entrance-channel complex of the gas-phase MoF6 + AlI3 → MoF5I + AlFI2 exchange reaction, 2S+1 = 1 by ωB97M-V//ωB97X-D3(BJ) (remark: not checked against measurements) → enthalpy at 298 K relative to the separated reactants -33.8 kJ/mol
product complex of the gas-phase reaction SiCl3(CH2CH2CH3) + Si(NH2)4 → Si(NH2)3(NHSiCl2(CH2CH2CH3)) + HCl, singlet; second reactant: a molecular model of an amino group; surface modeled: silicon nitride by PBE0-D3(BJ)//ωB97X-D3(BJ) (remark: not checked against measurements) → enthalpy at 298 K relative to the separated reactants -36.4 kJ/mol
reaction intermediate of ScCl3 + AlI3 → ScCl2I + AlClI2 (ligand exchange, gas phase), singlet state, old and new bonds both present by r2SCAN-D4//ωB97X-D3(BJ) (remark: not checked against measurements) → enthalpy at 298 K relative to the separated reactants -146.4 kJ/mol
exit-channel complex of the gas-phase Al(C2H5)3 + Si2H6 → AlH(C2H5)2 + CH3CH2SiH2SiH3 ligand exchange, 2S+1 = 1 by ωB97M-V//ωB97X-D3(BJ) (remark: not checked against measurements) → enthalpy at 298 K relative to the separated reactants -33.3 kJ/mol
product complex for the gas-phase silylation reaction MoF5 + SiH4 → Mo(SiH3)F4 + HF, multiplicity = 2 by r2SCAN-D4//ωB97X-D3(BJ) (remark: not checked against measurements) → enthalpy at 298 K relative to the separated reactants 54.3 kJ/mol
reactant complex of the gas-phase protolysis Ir(MeCp)(chd) + HCOOH → Ir(HCOO)(chd) + MeCpH, singlet; MeCpH: 1-methylcyclopentadiene, chd: 1,3-cyclohexadiene by PW6B95-D3(BJ)//ωB97X-D3(BJ) (remark: not checked against measurements) → enthalpy at 298 K relative to the separated reactants -28.6 kJ/mol
the reactant complex of the gas-phase abstraction Ir(acac)(cod) + H → Ir(cyclo[CH2CH2CHCHCH2CHCHCH])(acac) + H2, doublet; acac: acetylacetonate, cod: 1,5-cyclooctadiene by r2SCAN-D4//ωB97X-D3(BJ) (remark: not checked against measurements) → enthalpy at 298 K relative to the separated reactants -137.6 kJ/mol
entrance-channel complex of the gas-phase MoF5 + Al(CH3)2Cl → MoClF4 + Al(CH3)2F exchange reaction, multiplicity = 2 by PW6B95-D3(BJ)//ωB97X-D3(BJ) (ωB97X-V for some structures) (remark: not checked against measurements) → enthalpy at 298 K relative to the separated reactants -124.2 kJ/mol
reactant complex (RC) of the oxidative addition Ru(CO)4(g) + H2O(g) → RuH(OH)(CO)4(g), 2S+1 = 1 by r2SCAN-D4//ωB97X-D3(BJ) (remark: not checked against measurements) → enthalpy at 298 K relative to the separated reactants -31.7 kJ/mol
the reactant complex of the gas-phase ligand exchange WF6 + Al(C2H5)3 → W(C2H5)F5 + Al(C2H5)2F, singlet by r2SCAN-D4//ωB97X-D3(BJ) (remark: not checked against measurements) → enthalpy at 298 K relative to the separated reactants -22.6 kJ/mol
the reactant complex of the gas-phase reaction Al(CH3CH(CH3)O)(CH3)2 + Si(OH)(OSiH3)3 → Al(OSi(OSiH3)3)(CH3)2 + CH3CH(CH3)OH, singlet; second reactant: a molecular model of a lone silanol; surface modeled: silica by ωB97M-V//ωB97X-D3(BJ) (remark: not checked against measurements) → enthalpy at 298 K relative to the separated reactants -99.3 kJ/mol
entrance-channel complex of the gas-phase Ir(CH2CHCH2)(CO)3 + AlH3 → IrH(CO)3 + AlH2(CH2CHCH2) exchange reaction, 2S+1 = 1 by ωB97M-V//ωB97X-D3(BJ) (remark: not checked against measurements) → enthalpy at 298 K relative to the separated reactants -68.5 kJ/mol
reaction intermediate of Al(CH3)2Cl + BH3 → AlH(CH3)Cl + BH2CH3 (ligand exchange, gas phase), singlet state, old and new bonds both present by PW6B95-D3(BJ)//ωB97X-D3(BJ) (remark: not checked against measurements) → enthalpy at 298 K relative to the separated reactants -130.5 kJ/mol
product complex of the gas-phase ligand exchange Pt(acac)2 + Al(CH3)3 → Pt(acac)(CH3) + Al(acac)(CH3)2, singlet; acac: acetylacetonate by ωB97M-V//ωB97X-D3(BJ) (remark: not checked against measurements) → enthalpy at 298 K relative to the separated reactants -290.5 kJ/mol
the reactant complex of the gas-phase ligand exchange Rh(CH2CHCH2)(CO)2 + Al(CH3)3 → Rh(CH3)(CO)2 + Al(CH2CHCH2)(CH3)2, singlet by ωB97M-V//ωB97X-D3(BJ) (remark: not checked against measurements) → enthalpy at 298 K relative to the separated reactants -58.0 kJ/mol
entrance-channel complex of the gas-phase InF3 + SiH2Cl2 → InClF2 + SiH2ClF exchange reaction, 2S+1 = 1 by PBE0-D3(BJ)//ωB97X-D3(BJ) (remark: not checked against measurements) → enthalpy at 298 K relative to the separated reactants -56.8 kJ/mol